Computed values

compound; space group; theory; site-resolved magnetic moment (Pu) [μB]
CaPuGe2O7; C2; r²SCAN+U; 3.54